First-principles data

Compound; Symmetry; Case; Method; Surface energy γ [J m-2]
(11-20)-oriented VMo₂CrN₄ surface; P-6m2, hexagonal; d_slab = 5.5 Å; MACE-MPA-0 (machine-learned potential); 1.9
(001)-oriented Ta₆W₅Al surface; Immm, orthorhombic; d_slab = 20.5 Å; PBEsol; 3.2